First-principles data

compound  space group  case  method  result
2H-MoS2  P63/mmc  Zn on Mo's site  DD-RSH-CAM  Zn–S nearest-neighbour bond length for charge 0 2.46 Å; off-center distance of the Zn dopant, charge state 0 0.06 Å; Zn–S nearest-neighbour bond length for charge -1 2.47 Å; off-center distance of the Zn dopant, charge state -1 0.07 Å; Zn–S nearest-neighbour bond length for charge -2 2.46 Å; off-center distance of the Zn dopant, charge state -2 0.06 Å
cubic CdS  F-43m, no. 216  $\mathrm{Zn_{Cd}}$ center  DD-RSH-CAM  Zn–S nearest-neighbour bond length for charge +2 2.29 Å; off-center distance of the Zn dopant, charge state +2 0.54 Å; Zn–S nearest-neighbour bond length for charge 0 2.40 Å; off-center distance of the Zn dopant, charge state 0 0.00 Å
1T-HfS2  P-3m1  interstitial Zn  HSE06 hybrid DFT  Zn–S nearest-neighbour bond length for charge +2 2.52 Å